{"compound": "BiInO₃", "space_group": "Pnma", "system": "(001) face, d_slab = 5.6 Å", "method": "r²SCAN", "electron affinity [eV]": 2.79}
{"compound": "CaRhP", "space_group": "I4₁md", "system": "(100) face, d_slab = 8.2 Å", "method": "r²SCAN", "surface energy [J/m2]": 1.21}
{"compound": "CoPS", "space_group": "Pmn21", "method": "r2SCAN+rVV10", "energy of formation [eV/atom]": -0.69}
{"compound": "TiRuFeGe", "space_group": "F-43m", "system": "(110) face, d_slab = 8.3 Å", "method": "r²SCAN", "remark": "doubtful: the cells may be in different spin or electronic states, so their differences needn't come from the stated change", "surface energy [J/m2]": 2.46}
{"compound": "Pt₂NiCu₃", "system": "(001)-cut slab, ca. 11 Å thick, in the ordered crystal's own setting, outermost Cu sites occupied by Co", "method": "GGA-PBEsol", "remark": "doubtful", "density of states within about 0.2 eV of the Fermi level [states/eV per atom]": 1.258, "spin polarisation near the Fermi level [%]": -50.24}
{"compound": "Na₂PbMnCl₆", "space_group": "R3", "system": "Br on the Cl site (site 1 of 2), substituted fraction x = 1/24", "method": "r²SCAN", "substitution energy [eV]": 0.38}
{"compound": "Hf₂Zr₃C₂N₃", "space_group": "I4/mmm", "system": "(110) face, d_slab = 9.2 Å", "method": "HSE", "remark": "doubtful: it includes the strain energy of another functional's geometry", "surface energy [J/m2]": 1.59}
{"compound": "In₆Ga₂Bi", "space_group": "C2/m", "method": "DFT-LDA", "remark": "doubtful: it includes the strain energy of another functional's geometry", "energy of formation [eV/atom]": 0.05}